Simulation summary

Compound & Symmetry & Method & Result \\
\hline
YSeCl & Pmmn & an estimate of Ce³⁺'s light (r2SCAN+U ΔSCF and a learned potential's force constants) & estimated ΔE_Stokes(Ce³⁺) 0.33 eV; estimated PL linewidth of each Ce(III) doublet component at T = 300 K 221 meV \\
Zr2TcAl & P4/mmm, No. 123 & DFT-r2SCAN & shear modulus of elasticity 73 GPa; E-modulus 186 GPa \\